First-principles data

r2SCAN+rVV10 run on free-standing (100) slab of nonpolar orthorhombic (Pbcn) HfO2 with 6 cation layers, indexed in a 4.9 × 5.7 × 5.2 Å basis, double-sided HF adsorption, 1 per side per 30 Å² cell (remark: not checked against measurements) finished: average M–OH bond length for surface OH coordinated to 2 cations = 2.10 Å, avg. OH Bader charge (at the surface, bound to 2 cations) = -0.65 e
r2SCAN run on low-density a-InGaZnO4 (ρ = 5.24 g/cm³), H atom (neighbours In at 1.75 Å (which has 3 O); nearest O at 2.97 and 2.97 Å) at an O vacancy holding one H (charge 0; as H on metal; the missing O was bonded to 2 In and 2 Zn; nearest metals In at 2.1 Å, Zn at 2.4 Å, In at 2.4 Å, Zn at 2.6 Å and Ga at 4.1 Å) (remark: a learned potential made the glass; this form is never the stable one in HSE06) finished: l = 0 component of the spin population in the atom's PAW augmentation sphere = 0.005 electrons
rev-vdW-DF2 run on CH3I_ads → CH3_ads + I_ads on silicon-terminated TaSi2(10-12) finished: C–I distance in the transition state, breaking bond = 2.74 Å, ν_imag of the transition state (magnitude, slab frozen) = 279 1/cm, total net Bader charge of the adsorbed species in the TS geometry = -0.32 e, ZPE correction to Ea,fwd = -0.07 eV
transition-state theory on ωB97M(2)//PBE0-D3(BJ) with Lindemann falloff run on the gas-phase reaction Ru(dmpd)2 → Ru(CH3C(CH2)CHC(CH2)CH2) + Hdmpd, Hdmpd: 2,4-dimethyl-1,3-pentadiene, dmpd: 2,4-dimethylpentadienyl (remark: the same calculation in ωB97M-V missed its lab check on main-group rates; the saddle lies below the separated products; far from the other functionals) finished: lg(k_upper / s⁻¹) at 300 °C, 100 Pa of N2 = -18.6
RPBE run on Al segregant at the Σ11 (113)[1-10] STGB in fcc Ir, areal solute density 1/0.86 nm⁻² (remark: only its sign in r2SCAN was checked against measurements) finished: free-surface minus interface segregation energy per solute atom (Rice-Wang, negative = embrittling), with the most stable site on either fracture surface = -0.32 eV
rev-vdW-DF2//r2SCAN+rVV10 run on Cl/Si(001)-(2×1), reaction GeH4(g) + Cl* → GeH3* + HCl(g) (exchange with a surface group; the two bonds swap partners) at a surface Si atom, 2.36 nm² surface cell (remark: not checked against measurements; includes a rearrangement after desorption) finished: overall barrier height, largest energy difference between any state and a later, higher one, counting desorption = 1.72 eV
B2GP-PLYP-D3(BJ)//ωB97X-D3(BJ) run on gas-phase dissociative electron attachment e⁻ + WOCl4(NHMe2) → WCl4(NHMe2) + O⁻ (remark: not checked against measurements) finished: minimum energy thermochemically required for the reaction at 0 K = 4.71 eV
PBEsol (partly with r2SCAN force constants) + T-matrix and Boltzmann transport run on zinc-blende InP (F-43m), substitutional Se on the P site (SeP), charge state +1, free-carrier scattering neglected, defect concentration 1 × 10²⁰ cm⁻³ (remark: the same calculation in r2SCAN missed its lab check on dopants that give free carriers; the defect's scattering is probably a little low) finished: phonon thermal conductivity at 300 K with defect-induced force-constant changes but no mass difference = 34.6 W/(m K)
r2SCAN with half a core hole run on amorphous InGaO_x (In/Ga = 1/1), O atom (neighbours In at 2.09 Å (which has 6 O), In at 2.11 Å (6 O), In at 2.24 Å (5 O), In at 2.26 Å (6 O); 3.19 Å from the defect) at an O vacancy (charge +2; the missing O was bonded to 1 In and 2 Ga; nearest metals Ga at 1.9 Å, In at 2.5 Å, Ga at 2.7 Å, In at 3.4 Å and Ga at 3.5 Å), smeared by 1 eV, energy axis anchored to the peak position measured for ZnO (remark: such values missed their lab check; a learned potential made the glass; includes a lasting rearrangement of the glass) finished: O K-edge absorption onset at a cross section of 0.25 Mb = 531.58 eV, centroid energy of the O K-edge absorption spectrum between 528 and 548 eV = 538.50 eV, 1st peak energy in O K-XANES (of 2 peaks) = 533.9 eV, O K-edge absorption peak energy (2nd of 2 peaks) = 539.9 eV
a collision-limit estimate on r2SCAN-D4//PBE0-D3(BJ) run on gas-phase reaction HfCl4(OMe2) → HfCl4 + Me2O (remark: not checked against measurements) finished: log10 of the upper-bound first-order rate constant (s⁻¹) in the high-pressure limit at 200 °C = 10.4, log10 of the upper-bound first-order rate constant (s⁻¹) in the high-pressure limit at 300 °C = 11.7, log10 of the upper-bound first-order rate constant (s⁻¹) in the high-pressure limit at 400 °C = 12.5
DD-RSH-CAM run on beta-Si3N4, substitutional Pd on the Si site (PdSi) finished: full width at half maximum of the emission band at 300 K for electron capture at charge -1 = 0.66 eV
PBEsol + Boltzmann transport with a constant mean free path run on Sc3RhC4 (C2/m), r2SCAN-relaxed structure, c < a < b (remark: the same calculation in r2SCAN missed its lab check; so anisotropic that a polycrystal's value can lie far from the mean) finished: direction-averaged ordinary low-field Hall coefficient RH at 295 K (negative for electrons) = 7.87 ×10⁻¹⁰ m³/C
r2SCAN+rVV10 run on amorphous SiO2 with 4.1 OH per nm², N atom (in C8H26N4Zr; bonded to 2 C and Zr; one of 2 alike) of reacted Zr(NMe2)4 (turned into C8H26N4Zr (with H2 from the slab, on O)), coverage 0.69 per nm² (remark: one small patch, and a learned potential made the glass; the surface is metastable, as it has a lower form; other products may be lower) finished: shortest N–C bond length = 1.44 Å, max. N-C bond distance = 1.45 Å, bonded N–Zr distance = 2.06 Å, height z (z = 0 at the top heavy atom of the adsorbate-free surface) = 1.6 Å
LAK with a full core hole on r2SCAN geometries run on amorphous multicomponent oxide with In, Ga and Zn cations in a mole ratio of 2:1:2, O atom (neighbours Zn at 2.10 Å (which has 6 O), In at 2.11 Å (6 O), In at 2.20 Å (5 O), In at 2.28 Å (6 O)), defect-free quenched configuration #4, spectral broadening 1 eV, measured ZnO peak used as the energy calibration standard (remark: such values missed their lab check; a learned potential made the glass) finished: position of the 5th of 5 absorption peaks at the O K edge = 546.5 eV
HSE06 on r2SCAN geometries run on amorphous In-Zn oxide (In:Zn = 1:3), Zn atom (neighbours O at 1.95, 1.98 and 2.01 Å; nearest metal Zn at 2.88 Å; 1.91 Å from the defect) with the most spin in its sphere at an O vacancy (charge +1; the missing O was bonded to 4 Zn; nearest metals Zn at 1.9 Å, Zn at 2.1 Å, Zn at 2.3 Å, Zn at 2.4 Å and Zn at 3.4 Å) (remark: not checked against measurements; a learned potential made the glass; the structure isn't a minimum in HSE06; it may ionize in a larger cell; the isotropic part lacks core polarization; this form is never the stable one in HSE06) finished: isotropic ⁶⁷Zn hyperfine coupling constant = 277 MHz, ⁶⁷Zn hyperfine tensor eigenvalue closest to zero = 268 MHz, principal value of A(⁶⁷Zn) with the second-largest magnitude = 269 MHz, largest-magnitude principal component of the zinc-67 hyperfine interaction = 293 MHz
ωB97X-D3(BJ) run on gaseous TiF2(OH)2⁻, doublet, anion of: difluorodihydroxotitanium finished: energy of zero-point vibrations = 0.788 eV, ω_min (harmonic) = 113 1/cm, highest ν_harm = 3872 1/cm
LDA run on polar orthorhombic (Pca21) ZrO2 with Y on 6.25% of the cation sites and compensating vacancies on 1.56% of the O sites, (111) film at -2% biaxial strain, one quasi-random Zr30Y2O63 cell, lowest unconstrained path found for polarization reversal in 32 formula units (remark: not checked against measurements) finished: ΔEsw (switching barrier) = 18.2 meV per formula unit
B2GP-PLYP-D3(BJ)//ωB97X-D3(BJ) run on dissociative electron attachment to gas-phase LaOCl yielding LaO⁻ + Cl (remark: not checked against measurements) finished: minimum energy thermochemically required for the reaction at 0 K = 3.95 eV
CCSD(T)//PBE0-D3(BJ) run on the gas-phase reaction MgCl(OtBu) → MgCl + OtBu (remark: not checked against measurements) finished: bond dissociation enthalpy at 298 K = 410.3 kJ mol⁻¹
PBEsol run on tetragonal (P42/nmc) HfO2 with Ce on 18.8% of the cation sites, stress-free, one quasi-random Hf26Ce6O64 cell (remark: not checked against measurements; the tetragonal cell is distorted, and is tetragonal only on average) finished: average high-frequency dielectric constant ε∞ = 5.73
r2SCAN run on Σ31 (7-32)[11-2] symmetric tilt grain boundary in bcc Nb (remark: not checked against measurements) finished: separation work = 4.00 J/m²
r2SCAN+rVV10 run on Mo_6/TaC(100) (clean surface), most stable horizontal arrangement finished: shortest Mo-Mo bond length in the cluster = 2.37 Å, shortest interatomic distance to C in the surface = 2.00 Å, cluster net charge from Bader analysis = 0.78 e, Hirshfeld net spin population N↑ − N↓ of the cluster = 2.5 μ_B, E_adh, frozen free-cluster reference (positive = bound) = 17.26 eV
r2SCAN run on BN (F-43m), (110) APB, translated parallel to the fault from the ideal position, 2×10²⁰ conduction electrons per cm³ (remark: not checked against measurements) finished: fault energy per unit area = 6164 mJ/m²
optB88-vdW//rev-vdW-DF2 run on SiI3CH3 adsorbed on Si-terminated HfSi(210) (axes b < c < a) (remark: the same calculation in rev-vdW-DF2 missed its lab check; an adsorbate has partly split; some starts fell apart, so it may be short-lived) finished: E_ads (negative if bound) = -2.44 eV, E_form using CH4, SiH4, HI and H2 gases as references = -4.45 eV